First-principles data

## HCO adsorbed on Mo(110) precovered with 1.7 PhEt per nm², 1.75 nm² cell, PhEt: ethylbenzene
optB88-vdW//rev-vdW-DF2 results
remark: the same calculation in rev-vdW-DF2 missed its lab check on clean surfaces; the search may have missed a lower arrangement of the layer; the clean surface's cell may differ in width
change in adsorption energy from the clean surface (positive if weaker): -0.03 eV